Calculated properties

DFT (r2SCAN) predicts that NiBe$_4$Al (F$\bar{4}$3m) has an E$_{form}$ of -0.3 eV/atom.
DFT (r2SCAN) predicts that cubic ZrN has an E$_{form}$ of -1.9 eV/atom. In experiments on it, the formation enthalpy is -365.3 kJ/mol (fcc metal lattice, 298 K).
DFT (r2SCAN) predicts that LaMg$_{12}$ (I4/mmm) has an E$_{form}$ of -0.1 eV/atom.
r2SCAN+rVV10 predicts that CuBe$_2$GaSe$_4$ (I$\bar{4}$) has an E$_{form}$ of -0.7 eV/atom.
DFT (r2SCAN) predicts that Sc2Co2Al (Immm) has an E$_{form}$ of -0.4 eV/atom.
r2SCAN+rVV10 gives GaAlO$_3$ (R32) an E$_{form}$ of -2.7 eV/atom.
r2SCAN+rVV10 gives CaCrTeO$_6$ (P$\bar{3}$1c) an E$_{form}$ of -2.1 eV/atom.
hybrid DFT (HSE06) gives MgTi$_2$O$_2$(PO$_4$)$_2$ (P2$_1$/c) an E$_{form}$ of -2.8 eV/atom.
DFT (r2SCAN) gives Cu$_2$MgIn$_2$S$_5$ (Cm) an E$_{form}$ of -0.8 eV/atom.
DFT (r2SCAN) gives Nd1 P1 Rh2 (Cmcm, no. 63) an E$_{form}$ of -1.1 eV/atom.
revTPSS predicts that Mg$_2$Pd$_5$Pt$_4$ (P$\bar{1}$) has an E$_{form}$ of -0.4 eV/atom.
r2SCAN+rVV10 predicts that Mg3SeS2 (Cc) has an E$_{form}$ of -1.6 eV/atom.
DFT (r2SCAN) predicts that Li$_2$SiOS$_2$ (Cmc2$_1$) has an E$_{form}$ of -1.7 eV/atom.
DFT (r2SCAN) predicts that Ca2Cu2Sn3 (Cmcm) has an E$_{form}$ of -0.4 eV/atom.
r2SCAN+U+rVV10 gives CuGeO3 (P-1) an E$_{form}$ of -1.4 eV/atom.
DFT (r2SCAN) predicts that VFeSi (P-62m) has an E$_{form}$ of -0.4 eV/atom.
DFT (r2SCAN) predicts that Ba$_3$Sc$_2$TiO$_8$ (P4/mmm) (no spin) has an E$_{form}$ of -3.4 eV/atom.
HSEsol gives CaAgO$_2$ (C2/m) an E$_{form}$ of -1.6 eV/atom.
DFT (r2SCAN) predicts that Ca$_2$Pd$_2$Bi (Immm) has an E$_{form}$ of -0.8 eV/atom.
DFT (r2SCAN) predicts that beta-Ga$_2$Se$_3$ has an E$_{form}$ of -0.7 eV/atom. Experiment gives Ga2Se3 (cubic, F-43m) a formation enthalpy of -408.8 kJ/mol (298 K).
DFT (r2SCAN) gives YScS$_2$ (R$\bar{3}$m) an E$_{form}$ of -2.2 eV/atom.
r2SCAN+rVV10 predicts that Bi$_3$InTe$_4$ (R$\bar{3}$m) has an E$_{form}$ of -0.2 eV/atom.
r2SCAN+U gives NbMoO$_4$ (Cmmm) an E$_{form}$ of -2.6 eV/atom.
DFT (r2SCAN) gives VMoB$_2$ (Amm2) an E$_{form}$ of -0.7 eV/atom.
optB86b-vdW predicts that CaPb$_2$O$_2$Br$_2$ (C2/m) has an E$_{form}$ of -1.7 eV/atom.
r2SCAN+rVV10 predicts that As1 Se3 Tl1 (P21, no. 4) has an E$_{form}$ of -0.2 eV/atom.
hybrid DFT (HSE06) gives CuBSeS (I2$_1$2$_1$2$_1$) an E$_{form}$ of -0.3 eV/atom.
r2SCANh predicts that Sn$_2$NbSb(PO$_4$)$_6$ (R3) has an E$_{form}$ of -2.3 eV/atom.
DFT (r2SCAN) predicts that TbMgNi (Cmcm) has an E$_{form}$ of -0.3 eV/atom.
DFT (r2SCAN) predicts that CaRuPF (P4/nmm) has an E$_{form}$ of -2.2 eV/atom.
r2SCANh gives PbIn$_7$Ga$_{24}$N$_{32}$ (P$\bar{4}$3m) an E$_{form}$ of -0.4 eV/atom.
r2SCAN+rVV10 predicts that AlGeSe3 (P-31m) has an E$_{form}$ of -0.6 eV/atom.